First-principles data

Q: What does LDA give for tetragonal (P42/nmc) HfO2 with Ca on 3.12% of the cation sites and Ta on 6.25% of the cation sites (stress-free, one quasi-random Hf29Ta2CaO64 cell) (remark: not checked against measurements; the tetragonal cell is distorted, and is tetragonal only on average)?
A: The calculated energy gap (counting any defect levels) is 3.7 eV.

Task: estimate the DD-PBE0 on r2SCAN+rVV10 geometries result for perovskite SrZrO3 with 1 Sc for Zr and 1 Ta for Zr in 8 formula units (lowest arrangement found, stress-free, space group P-1) (remark: not checked against measurements).
Answer: calculated energy gap 5.3 eV

Task: estimate the HSE06 on r2SCAN+rVV10 geometries result for a pair of identically oriented GaS monolayers stacked as AbbA BccB (+4% in-plane biaxial strain, sites labeled bottom to top, uppercase for anions and lowercase for cations) (remark: not checked against measurements).
Answer: calculated energy gap 2.2 eV

Q: What does HSE06 on r2SCAN+rVV10 geometries give for tetragonal P42/nmc Hf₀.₅Zr₀.₅O₂ with La substituting 3.12% of the cation sites and H substituting 1.56% of the anion sites (zero external stress, random alloy modelled by one Zr₁₆Hf₁₅LaO₆₃H SQS) (remark: not checked against measurements)?
A: The calculated energy gap (counting any defect levels) is 5.6 eV.

Task: estimate the LDA result for antiparallel (AP) GaSe-type InS on SnSe₂, stacked AbC AccA from bottom to top (stacking sequence read from the bottom up, capital letters denote anions, lattice-matched by strain) (remark: not checked against measurements).
Answer: calculated energy gap 0.7 eV

Task: estimate the HSE06 on r2SCAN+rVV10 geometries result for antipolar orthorhombic ZrO₂ (Pbca) with 3.12% N substitution on the anion sublattice and 1.56% compensating vacancies on the O sublattice (coherent with the polar phase's (111) plane at -2% biaxial strain, in its own energetically preferred orientation, Zr₃₂O₆₁N₂ simulation cell) (remark: not checked against measurements).
Answer: calculated energy gap (counting any defect levels) 4.5 eV

Task: estimate the HSE06 on r2SCAN+rVV10 geometries result for a bilayer of GaSe-type Ga2SSe (S-Ga-Ga-Se from the bottom) on SnS2 in AbC BccB stacking (stacking sequence read from the bottom up, capital letters denote anions, lattice-matched by strain) (remark: not checked against measurements).
Answer: calculated energy gap 1.6 eV

Task: estimate the r2SCAN+rVV10 result for perovskite CaTiO₃:Na,Ta (4 Na_Ca + 4 Ta_Ti per 8 f.u.) (space group P1, single quasi-random configuration, relaxed stress-free cell) (remark: not checked against measurements).
Answer: calculated energy gap 3.0 eV